Simulation summary

We ran r2SCAN+rVV10 on Mg7Be2(CN2)9 in P-3 (no spin) and found that its density is 2.36 g cm⁻³ and its cohesive energy Ec is 5.58 eV/atom.
When RuTi4Ge in P2_1/m is calculated with r²SCAN, the density is 6.56 g cm⁻³, the energy above the lowest-energy combination of other phases is 50 meV/atom, the cohesive energy Ec is 5.39 eV/atom and the DOS at the Fermi level is 0.51 per eV per atom.
When NiCo3S4 in Pmn21 is calculated with r2SCAN+rVV10, the density is 4.37 g cm⁻³, the cohesive energy Ec is 4.46 eV/atom and the DOS at the Fermi level is 0.044 per eV per atom.
We ran r²SCAN on FeNb2 in Pmmm and found that its density is 8.44 g cm⁻³, its energy above the lowest-energy combination of other phases is 85 meV/atom, its cohesive energy Ec is 5.78 eV/atom and its DOS at the Fermi level is 0.81 per eV per atom.
When aluminium oxide (Al2O3) in C2/m is calculated with r²SCAN, the density is 3.84 g cm⁻³, the energy above the lowest-energy combination of other phases is 55 meV/atom and the cohesive energy Ec is 6.39 eV/atom. Experiment gives it a density of 3600 kg/m³ (θ, approximate value). Experiment gives Al2O3 (rhombohedral, R-3c) a cohesive energy of 6.38 eV per atom (atomization enthalpy at 298 K, thermochemical cycle).
We ran r²SCAN on OsRe3N in Pmma and found that its density is 20.12 g cm⁻³, its energy above the lowest-energy combination of other phases is -5 meV/atom, its cohesive energy Ec is 7.21 eV/atom and its DOS at the Fermi level is 0.35 per eV per atom.
When VSn2O6 in P2_1/c is calculated with r2SCAN+U+rVV10, the density is 6.31 g cm⁻³ and the energy above the lowest-energy combination of other phases is 16 meV/atom.
We ran r²SCAN on Be3Ni4Co4Mn2Ba2Si3As4 in I4/mmm and found that its density is 6.53 g cm⁻³, its energy above the lowest-energy combination of other phases is 35 meV/atom, its cohesive energy Ec is 4.50 eV/atom and its DOS at the Fermi level is 0.37 per eV per atom.
When Ni2ZrYSi2 in P2_1/m is calculated with r²SCAN, the density is 6.07 g cm⁻³, the energy above the lowest-energy combination of other phases is 27 meV/atom, the cohesive energy Ec is 5.60 eV/atom and the DOS at the Fermi level is 0.44 per eV per atom.
We ran r²SCAN on Mn4W2TaB4 in I4/mmm and found that its density is 11.71 g cm⁻³, its cohesive energy Ec is 5.91 eV/atom and its DOS at the Fermi level is 0.494 per eV per atom.
We ran r2SCAN+U on Ni2YF7 in P2_1 and found that its density is 4.83 g cm⁻³ and its energy above the lowest-energy combination of other phases is 17 meV/atom.
When NbTiLaBaO6 in Fdd2 is calculated with GGA-PBEsol, the density is 6.66 g cm⁻³, the energy above the lowest-energy combination of other phases is 64 meV/atom and the DOS at the Fermi level is 0.34 per eV per atom.
We ran r2SCAN+rVV10 on CdCu2O2 in P-4c2 and found that its density is 6.45 g cm⁻³, its energy above the lowest-energy combination of other phases is 161 meV/atom and its cohesive energy Ec is 3.74 eV/atom.
When GaMnLa in P4/nmm is calculated with r²SCAN, the density is 6.17 g cm⁻³, the energy above the lowest-energy combination of other phases is -7 meV/atom, the cohesive energy Ec is 3.80 eV/atom and the DOS at the Fermi level is 0.42 per eV per atom.
We ran r2SCAN+rVV10 on AlPtBiSe4 in Pm and found that its density is 7.66 g cm⁻³, its energy above the lowest-energy combination of other phases is 142 meV/atom, its cohesive energy Ec is 3.82 eV/atom and its DOS at the Fermi level is 0.18 per eV per atom.
We ran r2SCAN+rVV10 on Cu3Sb2 in P3 and found that its density is 7.56 g cm⁻³, its energy above the lowest-energy combination of other phases is 19 meV/atom, its cohesive energy Ec is 3.58 eV/atom and its DOS at the Fermi level is 0.22 per eV per atom.
We ran r2SCAN+rVV10 on ZrRh2S5 in P-1 and found that its density is 5.36 g cm⁻³, its energy above the lowest-energy combination of other phases is 138 meV/atom and its cohesive energy Ec is 5.07 eV/atom.
We ran r²SCAN on Ta2B in I4/mcm and found that its density is 15.20 g cm⁻³, its energy above the lowest-energy combination of other phases is 33 meV/atom, its cohesive energy Ec is 7.95 eV/atom and its DOS at the Fermi level is 0.44 per eV per atom. Experimentally, Ta2B (I4/mcm) has a density of 15.18 g/cm³ (C16, tetragonal, calculated from the unit cell).
We ran r2SCAN+rVV10 on LaAl3O6 in Cmc21 and found that its density is 4.45 g cm⁻³ and its cohesive energy Ec is 6.64 eV/atom.
When palladium monocarbide (PdC) in Cmcm is calculated with r2SCAN+rVV10, the density is 8.25 g cm⁻³, the energy above the lowest-energy combination of other phases is 612 meV/atom, the cohesive energy Ec is 5.47 eV/atom and the DOS at the Fermi level is 0.39 per eV per atom.
We ran r2SCAN+U on Cr2GeO5 in C2/c and found that its density is 5.41 g cm⁻³ and its energy above the lowest-energy combination of other phases is 48 meV/atom.
When phosphorus(V) sulfide (P4S10) in Cc is calculated with r2SCAN+rVV10, the density is 1.78 g cm⁻³ and the cohesive energy Ec is 3.39 eV/atom. When P4S10 (P-1) is measured, the density is 2 g/cm³.
When RuCaSiSe5 in Pmmn is calculated with r²SCAN, the density is 4.54 g cm⁻³, the energy above the lowest-energy combination of other phases is 297 meV/atom, the cohesive energy Ec is 3.89 eV/atom and the DOS at the Fermi level is 0.29 per eV per atom.
When strontium pernitride (SrN2) in Pa-3 is calculated with r²SCAN, the density is 3.73 g cm⁻³ and the cohesive energy Ec is 4.29 eV/atom.